{"formula": "(100)-oriented CaZn3Ga surface", "sg": "#107", "case": "film 4.2 angstroms in thickness", "xc": "HSE06 hybrid DFT", "work function [eV]": 3.4}
{"formula": "Pd2In3", "sg": "#164", "case": "Cd atom occupying an In lattice site (6-fold site), substitution level 1/18", "xc": "DFT (PBEsol)", "density of states within about 0.4 eV of the Fermi level [states/eV per atom]": 0.282}
{"formula": "Al3GaTeSeS2", "sg": "Pm", "xc": "r2SCAN meta-GGA", "calculated band gap [eV]": 1.6}
{"formula": "BaAg2VSe2S2", "sg": "#5", "xc": "DFT (PBEsol)", "density of states within about 0.4 eV of the Fermi level [states/eV per atom]": 0.337, "spin polarisation near the Fermi level [%]": 88.60, "largest spin moment on one atom [μB]": 1.010, "energy of mixing from BaAg2VS4 and BaAg2VSe4 in the I222 structure [meV/atom]": 4.444}
{"formula": "NiCu2Al4", "sg": "I4/mmm", "case": "neutral Cu vacancy, 28-atom cell, from the pure elements", "xc": "HSE06 hybrid DFT", "remark": "doubtful: it includes the strain energy of another functional's geometry", "formation energy [eV]": 0.4}
{"formula": "NbIrCo", "sg": "#194", "xc": "DFT (PBEsol)", "calculated band gap [eV]": 0.0}
{"formula": "(110)-oriented Y8C4Bi surface", "sg": "#12", "case": "film 10.4 angstroms in thickness", "xc": "r2SCAN meta-GGA", "density of states within about 0.2 eV of the Fermi level [states/eV per atom]": 0.719}
{"formula": "MgZn3SSe3", "sg": "Cm", "case": "(010) surface, 6.0 Å film", "xc": "DFT (PBEsol)", "surface energy [J/m2]": 0.4}
{"formula": "In3SbS6", "sg": "#11", "case": "Si atom occupying a Sb lattice site, substitution level 1/4", "xc": "optB88-vdW", "calculated gap between filled and empty levels [eV]": 0.435}
{"formula": "Rh6B2Sn3Bi2", "sg": "#189", "case": "neutral B vacancy (site 2 of 2), pure-element reservoirs, 26-atom supercell", "xc": "HSE06 hybrid DFT", "remark": "doubtful: it includes the strain energy of another functional's geometry", "formation energy [eV]": 1.9}
{"formula": "TiTa2Ru6Al3", "sg": "#164", "case": "W atom occupying a Ta lattice site, 25% W doping", "xc": "r2SCAN+SOC", "density of states within about 0.4 eV of the Fermi level [states/eV per atom]": 0.333}
{"formula": "(101)-oriented SrCoZnP surface", "sg": "#129", "case": "film 7.0 angstroms in thickness", "xc": "PBEsol+DMFT", "largest lasting moment of a d shell in the paramagnet [μB]": 0.145, "largest instantaneous moment of a d shell [μB]": 1.379, "mass enhancement of the quasiparticles": 1.177}